When HfCo3B (space group P4/mbm) (double counting: fixed, kelvin: 600) is calculated with PBEsol+DMFT at 600 K with a fixed double counting, the magnetic ions' share of the states at the poorer edge of the gap by DMFT, taken as 0 if there is no gap or a wide band sets it is 0.0 %.

When Ni3Ga (space group Pm-3m) (double counting: fixed, kelvin: 600) is calculated with PBEsol+DMFT at 600 K with a fixed double counting, the magnetic ions' share of the states at the poorer edge of the gap by DMFT, taken as 0 if there is no gap or a wide band sets it is 0.0 %.

We ran PBEsol+DMFT at 600 K with a fixed double counting on MnGa$_{4}$ (space group No. 229) (double counting: fixed, kelvin: 600) and found that its magnetic ions' share of the states at the poorer edge of the gap by DMFT, taken as 0 if there is no gap or a wide band sets it is 0.0 %.

We ran PBEsol+DMFT at 600 K with U = 6.6 eV and a fixed double counting on rhombohedral La$_{2}$Co$_{7}$ (u: 6.6, double counting: fixed, kelvin: 600) and found that its magnetic ions' share of the states at the poorer edge of the gap by DMFT, taken as 0 if there is no gap or a wide band sets it is 0.0 %.

When O3-lithium chromite (double counting: following, kelvin: 600) is calculated with PBEsol+DMFT at 600 K, the magnetic ions' share of the states at the poorer edge of the gap by DMFT, taken as 0 if there is no gap or a wide band sets it is 80 % and the mean lasting moment of the Cr atoms by DMFT is 2.9 μB.

We ran PBEsol+DMFT at 600 K with a fixed double counting on SrMn$_{2}$Si$_{2}$ (space group No. 139) (double counting: fixed, kelvin: 600) and found that its magnetic ions' share of the states at the poorer edge of the gap by DMFT, taken as 0 if there is no gap or a wide band sets it is 0.0 %.

When Lu2Ni12P7 (space group P-6) is calculated with PBEsol+DMFT at 600 K with a fixed double counting, the magnetic ions' share of the states at the poorer edge of the gap by DMFT, taken as 0 if there is no gap or a wide band sets it is 0.0 %.

We ran PBEsol+DMFT at 600 K with a fixed double counting on Co$_{6}$NiRhH$_{2}$ (space group No. 225) (double counting: fixed, kelvin: 600) and found that its magnetic ions' share of the states at the poorer edge of the gap by DMFT, taken as 0 if there is no gap or a wide band sets it is 0.0 %.